First-principles data

We ran r2SCAN on the hafnium aluminum gallium nitride Hf6AlGa2N3 [C2/m, No. 12] and found that its formation energy is -1.14 eV per atom.
We ran OFR2 on intermetallic TaVCo6 [Pmm2, No. 25] (remark: doubtful: it includes the strain energy of another functional's geometry) and found that its formation energy is -0.12 eV per atom.
When K2Li2RhO4 [C2/m] is calculated with r2SCAN (remark: doubtful: it includes the strain energy of another functional's geometry), the formation energy is -1.58 eV per atom.
We ran HISS on Sr2FeNbO6 [C2/m] (+2.4% uniaxial strain along [010], other dimensions held) (remark: not the ground state) and found that its magnetic moment is 0.50 μB per atom.
We ran PBEsol on the vanadium carbide V3C2 [Cmcm, No. 63] and found that its lowest optical phonon at the zone centre (negative if imaginary) is 193.4 cm⁻¹.
We ran r2SCAN on KNiO6I [P312, No. 149] and found that its bulk modulus is 64 GPa.
We ran HSE06 on intermetallic K3AuSn4 [Pmmn, No. 59] (at 3 GPa) and found that its lattice constant a is 6.769 Å, its lattice constant b is 11.76 Å, its lattice constant c is 6.463 Å, its density is 5.093 g/cm³, its mean distance to the nearest neighbour is 2.962 Å and its shortest distance from Sn to its first shell of neighbours is 2.758 Å.
We ran r2SCAN on intermetallic Ti5TaCo6 [Cmmm, No. 65] and found that its volume is 13.5 Å³ per atom.
When dizirconium silicide [I4/mcm, No. 140] (-0.75% strain applied along the [001] axis) is calculated with LAK, the computed band gap is 0.00 eV. Experiment gives unstrained Zr2Si (tetragonal, I4/mcm) a band gap of 0 eV (metallic, no gap).
We ran r2SCAN on the yttrium scandium indium carbide YSc2InC [P4/mmm, No. 123] and found that its density is 4.962 g/cm³, its mean distance to the nearest neighbour is 2.511 Å, its lattice constant a is 4.587 Å, its lattice constant c is 4.861 Å and its mean distance from the In site to its 12 nearest neighbours is 3.309 Å.
When ordered BaSn0.75Ge2.25 [Cm, No. 8] (+1.6% strain applied along the [001] axis) is calculated with PBEsol, the density of states within about 0.4 eV of the Fermi level is 0.431 states/eV per atom, the energy relative to the unstrained cell is 1.505 meV/atom and the uniaxial stress, positive in tension is 1.146 GPa.
We ran SCAN on Pb2La2ZnW2O12 [R-3, No. 148] (remark: doubtful: it includes the strain energy of another functional's geometry) and found that its formation energy is -2.51 eV per atom.
When Ga3Al5N7Sb [P3m1, No. 156] is calculated with r2SCAN, the reflectance at 589 nm is 12.39 %, the refractive index at 589 nm is 1.223, the extinction coefficient at 589 nm is 0.801, the refractive index at 193 nm is 2.330 and the extinction coefficient at 193 nm is 0.861.
We ran PET-OMat-S+D3(BJ) (machine-learned potential) on germanium diselenide [P4_12_12, No. 92] and found that its volume is 25.9 Å³ per atom.
We ran PBEsol on Os3Al [Fm-3m] and found that its computed band gap is 0.00 eV.
We ran MGGAC on Ag2CdSnTe4 [I-42m] and found that its electron effective mass is 0.12 electron masses.